{"compound": "SnZn₄S₃Se₂", "space_group": "Imm2", "method": "r²SCAN", "calculated direct band gap [eV]": 1.449}
{"compound": "MgHg₂Zn₃Te₆", "space_group": "Pmm2", "system": "under 4 GPa pressure", "method": "PBEsol+D3", "calculated direct band gap [eV]": 0.974}